Within r2SCAN+rVV10, BiRhSe(010) surface in Pbca is found to have a γ_surf of 1.04 J/m^2.
Within r2SCAN+U, KGa2VO6 in I4_1/a is found to have a volume per atom of 16.7 Å3/atom.
HfMnNi4Ga2 in R-3m was studied in r2SCAN meta-GGA, where its shear modulus G equals 49 GPa and its Young modulus equals 134 GPa.
Within r2SCAN meta-GGA, Dy3Ga2Sn3(21-30) surface in P-62m is found to have a γ_surf of 1.04 J/m^2.